TaRuCN (P4/mmm) / PET-MAD-S 1.6 (machine-learned potential) / energy of formation -0.17 eV per atom